Simulation summary

Compound & Case & Method & Remark & Result \\
\hline
bare TiN(100) & reaction Ru(EtCp)(NC4H4) → Ru(NC4H4)* + EtCp* (Ru(EtCp)(NC4H4) = (ethylcyclopentadienyl)(pyrrolyl)ruthenium), 1.16 nm² cell & RPBE//r2SCAN+rVV10 & r2SCAN+rVV10 missed its lab check on barriers; crowded by its periodic images & energy of the transition state with respect to the separated reactants 2.29 eV; largest barrier from a minimum on the path itself 2.43 eV \\
amorphous HfO2 with 6.7 OH per nm², carrying the product of O-H* + MoO2Br2 → O-MoO2Br* + HBr & reaction MoO2Br* + H2 → MoHOBr(OH)*, 1.19 nm² cell & HSE06-D3(BJ)//r2SCAN+rVV10 & not checked against measurements; one patch of a glass that a learned potential made & activation energy E$_a$ referenced to the adsorbed state 1.57 eV; energy of the transition state with respect to the separated reactants 1.42 eV; reaction energy from the separated reactants to the adsorbed products 0.42 eV \\